DFT results

According to GGA-PBEsol, Hf4SbAs2P (P-6m2) has a density of states within about 0.4 eV of the Fermi level of 0.281 states/eV per atom.
At the r2SCAN+rVV10+SOC level, the Pb_Si defect (4-fold site) in Sr₂MgPd₄Si₃ (P4̄m2) (substituted fraction x = 1/12) shows a density of states within about 0.4 eV of the Fermi level of 0.482 states/eV per atom.
At the r²SCAN level, Pd3PtZn2 (P4/mmm) shows a density of states within about 0.4 eV of the Fermi level of 0.577 states/eV per atom, a shear modulus (Hill average) of 61.70 GPa, a Young's modulus (Hill average) of 166.3 GPa, an elastic constant C11 of 267.8 GPa, an elastic constant C12 of 114.3 GPa and an elastic constant C13 of 165.7 GPa.
At the MS1 level, the Hf_Y defect in Y₂Au₃Ga₄Al (C222) (substituted fraction x = 1/6) shows a density of states within about 0.4 eV of the Fermi level of 0.341 states/eV per atom.